r²SCAN+rVV10//rev-vdW-DF2 gives solid C12H24B2O4 (SMILES CC1(C)OB(B2OC(C)(C)C(C)(C)O2)OC1(C)C) (molecular crystal, space group P21/c, 2 formula units per primitive cell, an ordered model of a disordered crystal) (remark: the same calculation in rev-vdW-DF2 missed its lab check on differences between like compounds; melting and decomposition are ignored; a very soft mode may overstate the entropy and pressure) a log10 VP (Pa, 25 °C) of -2.8, a log10 VP (Pa, 75 °C) of -0.1, a log10 VP (Pa, 125 °C) of 2.0, a log10 VP (Pa, 175 °C) of 3.6 and an equilibrium sublimation temperature at p = 1 Torr of 402 K.

r²SCAN+rVV10//rev-vdW-DF2 gives solid Sr(C9H10BN6)2 (C9H10BN6 has SMILES c1cnn([BH-](n2cccn2)n2cccn2)c1) (molecular crystal, space group P21/c, 4 formula units per primitive cell) (remark: the same calculation in rev-vdW-DF2 missed its lab check on differences between like compounds; melting and decomposition are ignored) a log10 VP (Pa, 25 °C) of -9.9, a log10 VP (Pa, 150 °C) of -1.3, a log10 VP (Pa, 200 °C) of 0.8, a log10 VP (Pa, 250 °C) of 2.5 and an equilibrium sublimation temperature at p = 1 Torr of 510 K.

PBE0-D4//rev-vdW-DF2 gives solid Cu(C8H23Si3)(C11H20N2) (C8H23Si3 has SMILES CC[Si-]([Si](C)(C)C)[Si](C)(C)C, C11H20N2 has SMILES CC(C)(C)n1[c-][n+](C(C)(C)C)cc1) (molecular crystal, space group P-1, 2 formula units per primitive cell) (remark: the same calculation in rev-vdW-DF2 missed its lab check on differences between like compounds; melting and decomposition are ignored; this method overstates metal-organics' vapor pressures, on average over tenfold) a log10 VP (Pa, 25 °C) of -3.2, a log10 VP (Pa, 125 °C) of 2.5, a log10 VP (Pa, 175 °C) of 4.3, a log10 VP (Pa, 225 °C) of 5.8 and an equilibrium sublimation temperature at p = 1 Torr of 390 K.

rev-vdW-DF2 gives solid Os(cod)(C7H7F) (C7H7F has SMILES Cc1ccc(F)cc1) (molecular crystal, space group P21/c, 4 formula units per primitive cell, hypothetical packing copied from the Ru analogue, an ordered model of a disordered crystal) (remark: this method missed its lab check on differences between like compounds; melting and decomposition are ignored; this method overstates metal-organics' vapor pressures, on average over tenfold; this functional's sublimation energies depend on the pseudopotentials) a log10 VP (Pa, 25 °C) of -2.5, a log10 VP (Pa, 75 °C) of 0.2, a log10 VP (Pa, 125 °C) of 2.2, a log10 VP (Pa, 175 °C) of 3.7 and an equilibrium sublimation temperature at p = 1 Torr of 397 K.